optB88-vdW//rev-vdW-DF2 predicts that Al(CH3CH(CH2)CH3)3 adsorbed on Al/Ni-terminated NiAl(110) precovered with 7.3 CO per nm² (1.64 nm² cell) (remark: a rough estimate, and no saddle) has an energy for the molecule to squeeze through the adlayer, with the gas-phase molecule as zero of -0.16 eV.

rev-vdW-DF2 gives H2 adsorbed on Ru(0001) precovered with 2.9 tmm per nm² (1.02 nm² cell, tmm: trimethylenemethane) (remark: a rough estimate, and no saddle) an energy for the molecule to squeeze through the adlayer, with the gas-phase molecule as zero of 0.16 eV.

r2SCAN+rVV10//rev-vdW-DF2 gives SiH₄ adsorbed on the Cl-precovered Si-terminated C54-TiSi₂(111) surface (10.3 Cl/nm²) (1.36 nm² cell) (remark: the layer has a lower arrangement that the search missed; may include a further rebuilding of the surface; a rough estimate, and no saddle; the path's top lies elsewhere) an energy for the molecule to squeeze through the adlayer, with the gas-phase molecule as zero of 0.56 eV.

rev-vdW-DF2 gives Si₂H₆/Si-terminated TaSi₂(101̄2) with an I precoverage of 6.5 nm⁻² (1.53 nm² cell) (remark: the search may have missed a lower arrangement of the layer; a rough estimate, and no saddle; the path's top lies elsewhere) an energy for the molecule to squeeze through the adlayer, with the gas-phase molecule as zero of 1.09 eV.